Computed values

compound	symmetry	method	theoretical Eg after Li filling [eV]
Ni9O10	P-1	r²SCAN+U	0.05
Na2Ni7O14	P-1	r²SCAN+U	0.65